First-principles data

formula, system, functional, remark, quadrupole coupling C_Q of ¹⁷O [MHz], field-gradient asymmetry η
amorphous InGaZnO4 generated with a cooling rate of 270 K/ps, "O atom (bonded to 2 Ga and 1 Zn at 1.85 to 2.03 Å), defect-free, melt-quenched sample 1", r²SCAN, such values missed their lab check; a learned potential made the glass, 4.77, 0.24